Q: What does binary-encounter-Bethe (BEB) theory on Hartree-Fock orbitals with an ωB97M-V threshold give for gaseous Mo(CO)5(SMe2) (name: pentacarbonyl(dimethyl sulfide)molybdenum) (remark: not checked against measurements)?
A: The total electron-impact ionization cross section at 50 eV is 24.2 Å², the total electron-impact ionization cross section at 70 eV is 26.5 Å², the total electron-impact ionization cross section at 100 eV is 26.6 Å², the total electron-impact ionization cross section at 200 eV is 22.0 Å², the total electron-impact ionization cross section at 500 eV is 13.4 Å² and the total electron-impact ionization cross section at 1000 eV is 8.23 Å².

Task: estimate the r2SCAN+rVV10 result for the ligand transfer F* + AlCl(CH3)2 → CH3* + AlFCl(CH3), which hands CH3 to a top In atom (originally bonded to 3 O and 3 F; already with 1 CH3 in place of as many F) on fluorinated bixbyite In₂O₃(111) with 3.4 F/nm² (1.78 nm² cell) (remark: not checked against measurements; the ligand ends on another atom).
Answer: energy change of reaction, separated reactants to products after desorption -0.31 eV

Task: estimate the RPBE at r2SCAN's lattice result for the (Be_Ga–V_N) defect complex in alpha-gallium mononitride (charge +2, Cs symmetry, local vibrational mode: the 2nd highest of 5).
Answer: harmonic frequency ω 818 1/cm

Q: What does HISS give for interstitial H near the interface of SiO2 on relaxed Si0.25Ge0.75(001) (2.8 Å into the amorphous SiO2 from interface 2, bonded to 1 Ge at charge +1, bonded to 1 H at charge -1, Fermi level at the VBM of Si0.25Ge0.75, against H2 molecules) (remark: one site in one model; its depth differs with its charge; not checked against measurements)?
A: The E_form(q = +1) is 0.57 eV.

Q: What does HSE06 give for Al on Ge's site next to P on Ge's site in alpha-quartz GeO2 (space group P3121) (charge +1, spin 1/2, about C1 symmetry, nucleus: Al with 4 O at 1.69 to 1.85 Å, part of the defect, 1.85 Å from the atom with the most spin) (remark: HSE06, which gave the structure, may spread the hole too far; the isotropic part lacks core polarization)?
A: The ²⁷Al isotropic hyperfine coupling constant is -27.0 MHz and the ²⁷Al anisotropic hyperfine constant b (A∥ = a + 2b) is 0.97 MHz.

Q: What does PBEsol give for polar orthorhombic (Pca21) HfO2 with Ba on 6.25% of the cation sites and compensating vacancies on 3.12% of the O sites ((111) film at 0% biaxial strain, one quasi-random Hf30Ba2O62 cell) (remark: not checked against measurements)?
A: The unit-cell parameter a is 5.274 angstrom, the unit-cell edge b is 5.014 angstrom and the c is 5.100 angstrom.

Q: What does rev-vdW-DF2//r2SCAN+rVV10 give for the reaction Pd(PMe3)2* + 2 Cl* → Pd vacancy + PdCl2(PMe3)2(g) at a top Pd atom (originally bonded to 4 Cl) on α-PdCl₂(110) surface (1.55 nm² cell) (remark: not checked against measurements; a state may be metastable)?
A: The etch product desorption energy is 2.72 eV.

Task: estimate the r2SCAN+rVV10 result for the ligand transfer F* + GaCl3 → Cl* + GaFCl2, which hands Cl to a top Al atom (originally bonded to 2 O and 2 F) on α-Al₂O₃(0001) slab with a fluorinated surface holding 10.2 F per nm² (1.37 nm² cell) (remark: not checked against measurements; the starting site has a lower form).
Answer: adsorption energy before reaction (negative if bound) -1.16 eV, energy change of reaction, separated reactants to products after desorption 0.55 eV, ΔE_rxn (separated reactants → adsorbed products, before desorption) -0.92 eV and energy of the desorbed gaseous product relative to its adsorbed state 1.47 eV

Q: What does r2SCAN give for an N vacancy with added 2 H near the interface of pseudomorphic Al0.25Ga0.75N on GaN(0001) (1.6 Å into the GaN from interface 1, the Ga face, (0001), of GaN against Al0.25Ga0.75N) (remark: one site in one model; one charge is only metastable; the same calculation in HSE06 missed its lab check)?
A: The energy of the +1/0 transition level relative to the valence-band edge of GaN is 2.74 eV, the energy of the +1/-1 transition level relative to the valence-band edge of GaN is 2.65 eV and the energy of the 0/-1 transition level relative to the valence-band edge of GaN is 2.56 eV.

Q: What does PBE0-D3(BJ)//ωB97X-D3(BJ) give for the gas-phase insertion reaction of SiF₂ with SiF₄ giving SiF₃SiF₃ (remark: the same calculation in ωB97M-V missed its lab check on activation energies)?
A: The singlet TS enthalpy relative to isolated reactants (T = 298 K) is 66.8 kJ/mol.

Task: estimate the r2SCAN with a full core hole result for an O atom (of a hydroxyl; neighbours Ga at 1.93 Å (which has 4 O), In at 2.21 Å (5 O); H at 0.974 Å; 0.97 Å from the defect) at interstitial H (charge +1; as a hydroxyl; nearest metals Ga at 2.4 Å, Ga at 2.6 Å, In at 2.6 Å, Zn at 2.8 Å and In at 3.3 Å) in amorphous In-Ga-Zn-O (In:Ga:Zn = 1:4:1) (remark: such values missed their lab check; a learned potential made the glass; includes a lasting rearrangement of the glass).
Answer: O K-edge XANES onset shift (same atom, with defect minus without) 1.88 eV and ΔE_centroid (O K-edge XAS, relative to the same atom without the defect) 0.86 eV

Q: What does r2SCAN ΔSCF give for the (In_Ga–Hᵢ) defect complex in β-gallium sesquioxide (space group C2/m) (charge +1, on the Ga site with 6 O at 1.94 to 2.07 Å, atom: Ga with 4 O at 1.81 to 1.93 Å, 2.3 Å from the defect) (remark: such values missed their lab check, which had only other elements)?
A: The ΔE_B(Ga 2p) relative to the same site in the perfect lattice is 0.80 eV, the Ga 2p BE shift referenced to the mean over Ga sites in the pristine host is 0.84 eV, the initial-state component of the gallium 2p XPS chemical shift, referenced to the same crystallographic site in the defect-free host is 0.80 eV and the core-hole screening component of the gallium 2p XPS chemical shift vs. the same crystallographic site in the defect-free crystal is 0.00 eV.

Task: estimate the PBEsol result for Au at the coincidence interface of Cu(111) with N-terminated WC-type TaN(0001) (one solute atom per 0.66 nm², matched at 4:3 surface cells, rotated by 30°, TaN strained by -0.6% and -0.6%) (remark: the same calculation in r2SCAN missed its lab check; an idealized interface, with no sites tried inside the TaN; the fracture surfaces are metastable).
Answer: change in ideal work of separation per segregant atom, Rice-Wang thermodynamic model, segregant on the TaN fracture surface (negative if embrittling) 0.33 eV

Q: What does r2SCAN molecular dynamics give for one impact of a neutral 25 eV Ar atom on fluorinated monoclinic HfO₂(-111) with 18.3 × 10¹⁴ F atoms/cm² (incident at 30° from the normal, on a line that passes 1.72 Å from F 1.0 Å above the top and 1.09 Å from Hf 0.5 Å below the top, slab at 0 K, depths below the host's highest atom, negative above it) (remark: one trajectory, not a mean)?
A: The projectile depth at 1.2 fs is -3.99 angstrom, the projectile depth at 7.1 fs is -3.42 angstrom, the projectile depth at 13 fs is -2.87 angstrom, the projectile depth at 19 fs is -2.32 angstrom, the projectile depth at 25.1 fs is -1.81 angstrom and the projectile depth at 31.5 fs is -1.36 angstrom.

Q: What does r2SCAN+rVV10 give for a shorted capacitor of polar (Pca21) Hf0.5Zr0.5O2 (111) between Pt(111) electrodes (6 cation planes thick, ordered alloy, fcc Pt strained to fit the film, abrupt single-domain model, polarization counted from cubic fluorite, with 1 O added for each outermost cation at its top interface, polarized away from the top interface, planes counted from the interface that the polarization points away from) (remark: not checked against measurements; an electrode reconstructed)?
A: The layer-projected DOS at the Fermi energy, cation layer 1 is 0.012 per eV per cation, the layer-projected DOS at the Fermi energy, cation layer 2 is 0.00089 per eV per cation, the layer-projected DOS at the Fermi energy, cation layer 3 is 4.8e-05 per eV per cation, the layer-projected DOS at the Fermi energy, cation layer 4 is 0.00011 per eV per cation, the layer-projected DOS at the Fermi energy, cation layer 5 is 0.0020 per eV per cation and the layer-projected DOS at the Fermi energy, cation layer 6 is 0.031 per eV per cation.

Task: estimate the HSE06 ΔSCF on r2SCAN geometries result for an O atom (neighbours Zn at 2.01 Å (which has 5 O), Zn at 2.02 Å (4 O), Zn at 2.12 Å (4 O), In at 2.21 Å (5 O)) in amorphous In-Ga-Zn-O (In:Ga:Zn = 5:1:6) (defect-free, quenched sample 7) (remark: not checked against measurements; a learned potential made the glass).
Answer: O 1s core-level binding energy shift relative to the O average in the defect-free film -0.19 eV

Q: What does r2SCAN give for the (Al_Y–Hᵢ) defect complex in bixbyite yttrium sesquioxide (charge +1, on the Y site with 6 O at 2.25 to 2.33 Å, atom: O with 1 H at 0.99 Å, 3 Y at 2.34 to 2.46 Å, 1 Al at 2.79 Å and 1 O at 2.79 Å, 1.0 Å from the defect)?
A: The ground-state partial charge on oxygen from Bader analysis is -1.45 e and the shift in the QTAIM atomic charge of O from its value in the defect-free crystal is 0.02 e.

Q: What does harmonic transition-state theory on r2SCAN+rVV10//rev-vdW-DF2 give for the reaction ScCp3* → ScCp2* + (Cp)* on Sc/Si-terminated ScSi(010) (axes c < a < b) (remark: the same calculation in rev-vdW-DF2 missed its lab check on barriers; an adsorbate's ring lies on the surface, and has nearly left its metal; only an estimate, as no saddle converged)?
A: The log10 k_f(200 °C) in s⁻¹ is 12.6, the log10 k_f(300 °C) in s⁻¹ is 12.7 and the log10 k_f(400 °C) in s⁻¹ is 12.8.

Q: What does HISS give for a Ge vacancy near the interface of a HfO₂/SiO₂ bilayer on Si₀.₇₅Ge₀.₂₅(001) strained to match Si (7.3 Å into the Si0.75Ge0.25 from interface 4, the lower (001) face of Si0.75Ge0.25 against SiO2, at a site bonded to 1 Ge + 3 Si) (remark: one site in one model; shallow levels aren't counted; a nearby site is lower; a lower state of another sort isn't counted; the defect moves or rebonds away from this site)?
A: The lowest-energy charge state with the Fermi level at the Si₀.₇₅Ge₀.₂₅ valence band edge is 1 e and the most stable defect charge when the Fermi energy is at the bottom of the Si₀.₇₅Ge₀.₂₅ conduction band is -2 e.

Task: estimate the r2SCAN result for an O atom (bonded to 3 In and 1 Zn; 2.89 Å from the defect) at an O vacancy holding one H (charge -1; as H on metal; the missing O was bonded to 1 In, 1 Ga and 2 Zn; nearest metals Zn at 1.6 Å, Ga at 1.7 Å, Zn at 2.0 Å, In at 2.6 Å and Zn at 3.2 Å) in amorphous In-Ga-Zn-O (In:Ga:Zn = 4:2:3) (remark: such values missed their lab check; a learned potential made the glass; it may ionize in a larger cell; metals trap two of the electrons, and in HSE06 such forms are almost never as stable as charge +1; the sign means little, as η is near 1).
Answer: nuclear quadrupole coupling constant C_Q of ¹⁷O 2.04 MHz and electric field gradient asymmetry parameter 0.95

Task: estimate the HSE06 result for the Na_Mo defect in α-molybdenum(IV) telluride (with the pure elements as reservoirs) (remark: a hybrid suits this metal reservoir poorly; not checked against measurements).
Answer: midgap formation energy 3.18 eV, ground-state defect charge for E_F − E_V = E_g/2 -1 e, formation energy at the VBM for charge state 0 3.45 eV, formation energy at the VBM for charge state -1 3.78 eV and formation energy at the VBM for charge state -2 4.43 eV

Q: What does transition-state theory on rev-vdW-DF2//r2SCAN+rVV10 give for the reaction O-AlEt(OH)* + H2O → O-Al(OH)2* + C2H6 (co-reactant's ligand exchange; following O-H* + AlEt3 → O-AlEt2* + C2H6 and then O-AlEt2* + H2O → O-AlEt(OH)* + C2H6; the grafted Al is bonded to one O and one OH of the surface) on α-cristobalite SiO2(101) with 4.9 single silanols per nm² (1.63 nm² cell) (remark: r2SCAN+rVV10 missed its lab check on barriers)?
A: The log10(r/s⁻¹) per free site from the gas at 1 Torr and 200 °C is -0.8, the log10(r/s⁻¹) per free site from the gas at 1 Torr and 300 °C is -0.4, the log10(r/s⁻¹) per free site from the gas at 1 Torr and 400 °C is 0.0, the log10(k/s⁻¹) from the adsorbed state at 100 °C is -3.2, the log10(k/s⁻¹) from the adsorbed state at 200 °C is 0.2 and the log10(k/s⁻¹) from the adsorbed state at 300 °C is 2.3.

Q: What does HSE06 on r2SCAN geometries give for a Zn atom (bonded to 4 O; 3.86 Å from the defect) at an O vacancy holding one H (charge +1; as H on metal; the missing O was bonded to 4 Zn; nearest metals Zn at 1.7 Å, Zn at 2.0 Å, Zn at 2.2 Å, Zn at 2.7 Å and Zn at 3.2 Å) in amorphous GaZnO_x (Ga/Zn = 1/2) (remark: such values missed their lab check; a learned potential made the glass)?
A: The electric quadrupole interaction constant C_Q(⁶⁷Zn) is 32.7 MHz.

Q: What does B3LYP-D4/C-PCM give for the second transition state for Cd–S bond cleavage in Cd(OH)(H₂O)₂-SH (CdS cluster model) by HF in aqueous solution (3 further explicit waters, etchant at 1 mol/L, a path on which the metal first binds the new group; at this point: Cd-S breaks)?
A: The r(Cd–S_leaving) is 3.556 angstrom and the abs(ν_imag) is 51 1/cm.